DFT results

Task: estimate the LAK on r2SCAN geometries result for an O atom (bonded to 1 In, 2 Ga and 1 Zn; 2.68 Å from the defect) at an O vacancy holding two H (charge +2; as one H on metal and a hydroxyl; the missing O was bonded to 2 In and 2 Zn; nearest metals Zn at 1.7 Å, Zn at 1.9 Å, In at 2.9 Å, In at 3.4 Å and Ga at 3.5 Å) in a-InGaZnO4 (cooling rate 270 K/ps) (remark: such values missed their lab check; a learned potential made the glass; includes a lasting rearrangement of the glass).
Answer: quadrupole coupling C_Q of ¹⁷O 2.74 MHz